Simulation summary

Crystal & Symmetry & System & experiment & Theory & Remark & Result \\
\hline
Ba$_3$Zn$_5$In$_2$O$_{11}$ & F$\bar{4}$3m, No. 216 & holes & - & r2SCAN + SOC & The holes are so heavy that they may hop rather than move in bands, which the calculation assumes & highest power factor over relaxation time (300 K) 14 ×10¹⁰ W/(m K² s); highest power factor over relaxation time (600 K) 18 ×10¹⁰ W/(m K² s); highest power factor over relaxation time (900 K) 21 ×10¹⁰ W/(m K² s) \\
Zn$_2$SiO$_4$ (zinc silicate) & I$\bar{4}$2m, No. 121 & holes & - & r2SCAN + SOC & - & Seebeck coefficient at 900 K (doping 1e+18 per cm³) 811 μV/K; Seebeck coefficient at 900 K (doping 1e+19 per cm³) 613 μV/K; Seebeck coefficient at 900 K (doping 1e+20 per cm³) 416 μV/K; Seebeck coefficient at 900 K (doping 1e+21 per cm³) 228 μV/K \\
Pr2O2S & P-3m1 & - & - & r²SCAN & - & electron Frohlich coupling 1.68; electron polaron binding 95 meV; electron polaron mass 0.90 m_e; hole Frohlich coupling 2.51; hole polaron binding 143 meV; hole polaron mass 2.7 m_e \\
Sr$_9$As$_4$S$_{15}$ & R3m, No. 160 & - & - & r2SCAN+rVV10 and r2SCAN & - & electron Frohlich coupling 1.88; electron polaron binding 59 meV; electron polaron mass 1.1 m_e; hole Frohlich coupling 3.51; hole polaron binding 114 meV; hole polaron mass 6.7 m_e \\
AgAlSe$_2$ (silver aluminium selenide) & P$\bar{4}$m2, No. 115 & evaluated at temperature T = 300 K & - & r2SCAN+rVV10 & - & frequency below which heat is carried in 100 nm grains (50%) 75 cm-1; frequency below which heat is carried in 100 nm grains (90%) 186 cm-1 \\
Mg(AsF$_6$)$_2$ (magnesium hexafluoroarsenate) & P$\bar{1}$, No. 2 & - & - & r2SCAN+rVV10 & - & isochoric specific heat at 298 K 0.707 J/(g K) \\
DyAsS & Pnma, No. 62 & - & - & HSE06 & - & undoped Seebeck coefficient (a, 300 K) 98 μV/K; undoped Seebeck coefficient (a, 600 K) 74 μV/K; undoped Seebeck coefficient (a, 900 K) 19 μV/K; undoped Seebeck coefficient (b, 300 K) -126 μV/K; undoped Seebeck coefficient (b, 600 K) -99 μV/K; undoped Seebeck coefficient (b, 900 K) -86 μV/K \\
Sr$_2$FeSbO$_6$ & I4/m, No. 87 & - & - & r2SCAN+U & - & net moment 0.0 μB per atom \\
Cu$_3$TaTeSe$_2$S & Cm, No. 8 & conduction-band electrons & - & HSE06 + SOC & - & Seebeck coefficient at 300 K (doping 1e+18 per cm³) -632 μV/K; Seebeck coefficient at 300 K (doping 1e+19 per cm³) -435 μV/K; Seebeck coefficient at 300 K (doping 1e+20 per cm³) -242 μV/K; Seebeck coefficient at 300 K (doping 1e+21 per cm³) -77 μV/K \\
La$_3$CoGaS$_7$ & P6$_3$, No. 173 & - & - & r²SCAN & without LO-TO splitting & top optical phonon 379 cm⁻¹ \\
monoclinic yttria & - & evaluated at temperature T = 300 K & Y2O3 (bixbyite, Ia-3): thermal conductivity = 13 W/(m K) (300 K) & r²SCAN & - & lattice thermal conductivity 4.6 W/(m K); isotopically pure lattice thermal conductivity 4.6 W/(m K); lattice thermal conductivity in 100 nm grains 3.3 W/(m K); lattice thermal diffusivity 1.9 mm²/s; isochoric heat capacity 2.44 MJ/(m³ K); heat capacity weighted anharmonic linewidth percent of frequency 3.6 \\
Ag3Bi3SnSe8 & R-3m & electrons & - & HSE06 + SOC & - & Seebeck coefficient at 300 K (doping 1e+18 per cm³) -431 μV/K; Seebeck coefficient at 300 K (doping 1e+19 per cm³) -239 μV/K; Seebeck coefficient at 300 K (doping 1e+20 per cm³) -112 μV/K; Seebeck coefficient at 300 K (doping 1e+21 per cm³) -25 μV/K \\
stibnite antimony sulfide & Pnma, No. 62 & - & electronic permittivity = 9.5 (along c, 320 K, infrared reflectance) & r2SCAN+rVV10 and r2SCAN & - & strongest Raman line 285 cm-1; strongest Raman line percent of area 16; strongest Raman line efficiency 12000 ×10⁻⁹ per cm per sr; total Raman efficiency 79000 ×10⁻⁹ per cm per sr; mean electronic permittivity 11.14 \\
cotunnite-type barium bromide & - & - & - & r2SCAN+rVV10 and r2SCAN & - & electron Frohlich coupling 4.09; electron polaron binding 75 meV; electron polaron mass 1.7 m_e; mean longitudinal polar phonon 17 meV \\
NaSmS$_2$ & R$\bar{3}$m, No. 166 & - & - & r²SCAN & - & mean phonon frequency (Na) 145 cm-1; mean phonon frequency (Sm) 110 cm-1; mean phonon frequency (S) 218 cm-1 \\
CsMo$_3$S$_3$ & P6$_3$/m, No. 176 & holes & - & r2SCAN + SOC & The undoped crystal's own electrons and holes change the coefficient by 10 μV/K or more up to 10²⁰ per cm³ at 300 K, up to 10²⁰ at 600 K and up to 10²⁰ at 900 K, and the second set's often at heavier doping and lower temperature too. Those values, of which some even have their sign reversed, hang on the gap, and on giving electrons and holes the same relaxation time. r2SCAN usually makes a gap too narrow. HSE06 gives these bands a gap of 0.02 eV & Seebeck coefficient at 600 K (doping 1e+18 per cm³) -2 μV/K; Seebeck coefficient at 600 K (doping 1e+19 per cm³) -1 μV/K; Seebeck coefficient at 600 K (doping 1e+20 per cm³) 1 μV/K \\